Computed values

At the r²SCAN level, CSi7 (P-4m2) shows a density of states within about 0.4 eV of the Fermi level of 0.048 states/eV per atom.
At the LDA level, a neutral Ni monovacancy (VNi) in rhombohedral Sc₂IrNi₃ intermetallic (R3̄m) (relative to the pure elements, supercell of 24 atoms) (remark: doubtful: it includes the strain energy of another functional's geometry) shows a formation energy of 2.50 eV.
At the r²SCAN level, an As substitutional on C (AsC) (site 2 of 2) in 4H-carborundum (1 out of 36) shows a lattice constant a of 3.099 Å, a lattice constant c of 10.15 Å, a mean distance from the doped site to its 4 nearest neighbours of 2.206 Å and a change in volume per atom of 2.140 %.
At the HSE level, Cu5GaAl2 (I4/mmm) shows a density of states within about 0.2 eV of the Fermi level of 0.173 states/eV per atom.
At the HSE level, rhombohedral Ta₄V₉ intermetallic (R3̄m) shows a density of states within about 0.4 eV of the Fermi level of 0.756 states/eV per atom.
According to BLYP, monoclinic TaNb₃O₁₀ (tantalum niobium oxide) (Pm) has a formation energy of -2.89 eV per atom.
At the r²SCAN level, the orthorhombic magnesium orthogermanate(010) surface (Pbam) (slab thickness = 4.5 Å) shows an electron affinity of 2.54 eV.
According to LDA, a neutral Ag antisite on the Cu site (AgCu) (site 3 of 3) in monoclinic Ag₂Cu₃NiSn₂ intermetallic (Pm) (32-atom supercell) has a density of states within about 0.4 eV of the Fermi level of 0.367 states/eV per atom.
At the HSE level, a Cl substitutional on S (ClS) (site 2 of 8) in triclinic Ga₂Zn₃CdAg₂S₈ (P1) (1 out of 16) shows a calculated widest gap near the Fermi level of 1.574 eV, a calculated gap between filled and empty levels of 0.454 eV, a net spin moment of the cell of 1 μB and a largest spin moment on one atom of 0.259 μB.
According to GGA-PBEsol, a H substitutional on O (HO) (next to 1 Cu) in orthorhombic distrontium copper trioxide (Immm) (1 out of 15) has a density of states within about 0.4 eV of the Fermi level of 0.174 states/eV per atom.
According to r²SCAN, monoclinic La₆PSb₅ (C2/m) has a density of states within about 0.4 eV of the Fermi level of 0.126 states/eV per atom.
According to GGA-PBEsol, a neutral N antisite on the C site (NC) in monoclinic PbC₂N₂S₂ (C2/c) (28-atom supercell) (remark: doubtful) has a calculated widest gap near the Fermi level of 0.828 eV.
According to GGA-PBEsol, a neutral Nb vacancy in LaNbSi3 (P63/mmc) (30-atom cell) has a density of states within about 0.4 eV of the Fermi level of 0.421 states/eV per atom.
According to r²SCAN, a neutral In-on-Ti antisite in Ti3In (Pm-3n) (32-atom cell) has a mean outward shift of the defect site's first shell of neighbours of 0.044 Å and a largest shift of a host atom of 0.139 Å.
According to r²SCAN, a H substitutional on O (HO) in cubic double perovskite strontium aluminum tantalate (1 out of 24) has a lattice constant a of 7.798 Å, a mean distance from the doped site to its 2 nearest neighbours of 1.999 Å and a change in volume per atom of 0.141 %.
At the r²SCAN level, the (100) face of orthorhombic Rb₃AuSn₄ intermetallic (Pmmn) (slab thickness = 10.6 Å) shows an electron affinity of 2.86 eV.